an adatom of Cr on free-standing monolayer h-BN | HSE06 (remark: the electrons may not be bound; the conduction band edge is a weakly bound state; such values missed their lab check) | acceptor level (0/-) below E_c -0.09 eV
180° (11-20) domain wall in the R3c phase of LiTaO₃, the Y wall, at +2% biaxial strain across the polar axis | LDA on r2SCAN+rVV10 geometries (remark: not checked against measurements) | domain wall formation energy (DWE) 53.5 mJ/m² | domain-wall motion barrier per unit wall area 17.1 mJ/m²
electron-induced loss of a singly charged hydrogen cation from gas-phase AlH₂(OH) leaving neutral AlH(OH) and 2 free electrons | B2GP-PLYP-D3(BJ)//ωB97X-D3(BJ) (remark: not checked against measurements) | 0 K thermochemical threshold energy 17.08 eV
substitutional nitrogen impurity (N_O) in amorphous In-Ga-Zn-O of composition In:Ga:Zn = 4:1:1, at an O site originally bonded to In at 2.08 Å, In at 2.12 Å, In at 2.13 Å, Fermi level at the conduction band minimum, against ½N2 and ½O2 | HSE06 (remark: a learned potential made the glass; not checked against measurements, and a related check on crystals missed; one site in one model) | formation energy in charge state +1 5.04 eV | formation energy in charge state -1 4.87 eV
tetragonal (P42/nmc) ZrO2 with Ca on 3.12% of the cation sites and Ta on 6.25% of the cation sites, stress-free, one quasi-random Zr29Ta2CaO64 cell | r2SCAN+rVV10 | ECN(Ta) 4.7 | average length of bonds to Ta 1.951 Å | ECN(Zr) 6.7 | average length of bonds to Zr 2.156 Å | ECN(Ca) 7.7 | average length of bonds to Ca 2.340 Å
polar orthorhombic (Pca21) Hf₀.₅Zr₀.₅O₂ with La on 6.25% of the cation sites and compensating vacancies on 1.56% of the O sites, (111) film at -1% biaxial strain, one quasi-random Hf15Zr15La2O63 cell, single domain, axis 1 the long one and 3 along the polarization as counted from fluorite | r2SCAN+rVV10 | piezoelectric tensor component e33 at fixed internal coordinates 0.61 C/m² | internal-strain contribution to the piezoelectric constant e33 -2.28 C/m² | elastic stiffness coefficient C33, clamped-ion contribution 432 GPa
gas-phase reaction Cu(hfac)(vtms) → Cu(vtms) + hfac, hfac: hexafluoroacetylacetonate, vtms: vinyltrimethylsilane, SiC5H12 | PBE0-D3(BJ) (remark: not checked against measurements) | ΔH_298K of reaction 487.8 kJ/mol | ΔS_reaction (T = 298 K, P = 1 bar) 231 J/(mol K)
amorphous indium-gallium oxide (3:1 In:Ga), O atom (bonded to 4 In at 2.08 to 2.29 Å), defect-free, quenched sample 1 | r²SCAN (remark: such values missed their lab check; a learned potential made the glass) | ¹⁷O C_Q 2.18 MHz | quadrupolar asymmetry 0.86
an isolated pair of neutral K and Ca atoms, lowest electronic state found, head-on collision, by centre-of-mass energy | scalar-relativistic Hartree-Fock (remark: not checked against measurements) | closest-approach distance at 1 eV 3.059 Å | closest-approach distance at 3 eV 2.363 Å | closest-approach distance at 10 eV 1.791 Å | closest-approach distance at 30 eV 1.395 Å | closest-approach distance at 100 eV 1.001 Å | closest-approach distance at 300 eV 0.732 Å
otherwise clean Si(001)-2×1 with an in-plane strain of +3.0%, reaction H* + H* → H2(g) (recombinative desorption) at neighbouring atoms of two dimers in one row (Si-H and Si-H), 2.51 nm² cell | RPBE//r2SCAN+rVV10 (remark: not checked against measurements; a bare dimer is flat rather than buckled in some state; on this stretched face a flat dimer may be lower) | reaction energy with products at infinite separation 1.59 eV | ΔE_rxn (adsorbed products, before desorption) 1.74 eV | product desorption energy -0.15 eV
gas-phase dissociative electron attachment e⁻ + ZnEt2 → ZnEt⁻ + C2H5 | ωB97M-V//ωB97X-D3(BJ) (remark: not checked against measurements) | 0 K thermochemical threshold energy 2.03 eV
H-passivated Ge(100)-2×1 surface (one H per dimer atom) relative to amorphous SiO₂ with 4.1 OH groups per nm², initial uptake of GeCl4 with no inhibitor, precursor at 10 Pa | transition-state theory on rev-vdW-DF2//r2SCAN+rVV10 (no better than guessing on published processes) (remark: this method missed its lab check on sticking probabilities; first steps on ideal surfaces, not a film's selectivity; one patch of a glass that a learned potential made; the limits are for a further step that takes 1 s or no time; the reference surface relaxed to a lower form; the slab has a lower form; this approach missed its lab check on selectivity; uptake on H-terminated Ge is rough; uptake on SiO2 may be too high) | lower limit of log₁₀[r_uptake(H-terminated Ge)/r_uptake(SiO₂)] at 400 °C -3.2 | lower limit of log₁₀[r_uptake(H-terminated Ge)/r_uptake(SiO₂)] at 500 °C -4.3 | lower limit of log₁₀[r_uptake(H-terminated Ge)/r_uptake(SiO₂)] at 600 °C -5.1 | upper limit on the base-10 logarithm of the ratio of precursor uptake rates on hydrogen-passivated germanium versus SiO₂ at 400 °C 0.2 | upper limit on the base-10 logarithm of the ratio of precursor uptake rates on hydrogen-passivated germanium versus SiO₂ at 500 °C 0.3 | upper limit on the base-10 logarithm of the ratio of precursor uptake rates on hydrogen-passivated germanium versus SiO₂ at 600 °C 0.4
Sb_Al in RuAl(100) (Al termination, depth 2.8 Å) | rev-vdW-DF2 (remark: this method missed its lab check on pure metals) | E_form(Sb_Al) with respect to SbH₃(g) − 3/2 H₂(g) and solid Al -0.16 eV | energy of the impurity at this site relative to the same kind of site 5.8 Å deep (negative means more stable here) 0.22 eV
AlN (aluminium nitride) (P6₃mc), ordered alloy with B substituting for 1 of 6 Al atoms, wurtzite structure, neutral Al5BN6 cell of symmetry P31m, in shear on (10-10) along [-12-10], other stresses relaxed | HSE06 on r2SCAN geometries (remark: not checked against measurements; earlier instabilities weren't tested) | ideal shear strength τ_max (estimated at the strain where the r2SCAN stress peaks) 21.1 GPa
electron-induced loss of a singly charged oxygen cation from gas-phase YOBr leaving neutral YBr and 2 free electrons | r2SCAN-D4//ωB97X-D3(BJ) (remark: not checked against measurements) | 0 K thermochemical threshold energy 20.92 eV
Pca2₁ ZrO₂ with Al on 6.25% and Ta on 6.25% of the cation sites, stress-free, one quasi-random Zr28Al2Ta2O64 cell, uniform polarization reversal through the tetragonal structure | r2SCAN+rVV10 | saddle-point volume per cation site 33.68 Å3 | calculated bandgap energy (at the transition state) 4.29 eV
Cu substituting for Ir at the Σ3 (111)[1-10] symmetric tilt grain boundary in IrAl with the CsCl structure, one solute atom per 0.62 nm² | RPBE (remark: not checked against measurements) | lowest segregation energy, referenced to a substitutional site in bulk IrAl (negative values favour segregation) -0.48 eV
aqueous cleavage of the Si-N bond of SiH-NH at a corner of the cage Si4(NH)6, whose other corners bear H (a cluster model of silicon nitride) by water, 3 further explicit waters, in pure water, associative path | ωB97M-V/SMD//B3LYP-D4 (remark: this method missed its lab check; ωB97M-V's Si-N barriers are far below those from measured etch rates) | free energy of activation ΔG_act (25 °C, max. rise from reactants or any prior minimum) 79.4 kJ/mol | log10 of the per-bond transition state theory rate in s⁻¹ at 25 °C in pure H2O -1.1
gaseous WMe3, name: trimethyltungsten | ωB97M-V//ωB97X-D3(BJ) (remark: spin-contaminated) | ΔE for anion relaxation from the neutral equilibrium structure 0.00 eV
the gas-phase reaction [In(SiH3)3]2 → 2 In(SiH3)3 | a collision-limit estimate on ωB97M(2)//PBE0-D3(BJ) (remark: not checked against measurements; at the collision or kT/h limit) | log10 k_∞ (s⁻¹), upper bound, 400 °C 13.1
a free-standing (-111) film of 6 cation layers cut from monoclinic (P21/c) ZrO2, bare | r2SCAN+rVV10 (remark: not checked against measurements) | γ_surf (mean of both faces) 1.36 J m⁻² | relative energy with the bulk monoclinic (P21/c) phase set to zero 314.4 meV per cation | abs(E_vac(top face) − E_vac(bottom face)) 0.00 eV
clean GaP(001) with the (2×4) mixed-dimer reconstruction, neutral Zn atom on Ga's site, 2.36 nm² cell | HSE06-D3(BJ)//r2SCAN+rVV10 (remark: r2SCAN+rVV10 missed its lab check; its electronic state is in doubt) | ΔE_seg from layer 6 to the surface layer, negative when the atom prefers the surface layer -0.03 eV | segregation energy from the sixth atomic layer to the second atomic layer (a fourfold site next to one cation) (negative if favourable) -0.20 eV | segregation energy from the sixth atomic layer to the second atomic layer (a fourfold site next to two cations) (negative if favourable) -0.30 eV | segregation energy from the sixth atomic layer to the second atomic layer (a threefold site next to one cation) (negative if favourable) -0.57 eV | energy of the atom in the fourth layer relative to the sixth layer -0.33 eV
CH₃C(C)C(C)CH₂* dissociation to CH₃C(C)C(C)CH* + H* at the (10-11) surface of ruthenium | RPBE//rev-vdW-DF2 | forward activation barrier from the adsorbed reactant 0.79 eV
a-Si₃N₄ with an areal density of 4.3 per nm² for NH₂ and 4.3 per nm² for NH, reaction Ru(dmbd)(CO)3 → Ru(dmbd)(CO)2* + CO (Ru(dmbd)(CO)3 = tricarbonyl(2,3-dimethylbutadiene)ruthenium) at a full inhibitor layer of acetic acid (bound by AcOH + NH2* → C2H3O2* + NH3; 4.3 per nm²), less one molecule per cell,, 1.16 nm² cell, gas at 10 Pa | transition-state theory on optB88-vdW//r2SCAN+rVV10 (remark: not checked against measurements; an unconfirmed saddle; its edge-sharing tetrahedra may be unusually reactive; one patch of a glass that a learned potential made; the separated products may be too high; the slab has a lower form; with estimated vibrations) | log10 of the site-normalised net rate (s⁻¹) at 150 °C, parallel reactions not considered -12.6 | log10 of the site-normalised net rate (s⁻¹) at 250 °C, parallel reactions not considered -10.3 | log10 of the site-normalised net rate (s⁻¹) at 350 °C, parallel reactions not considered -8.7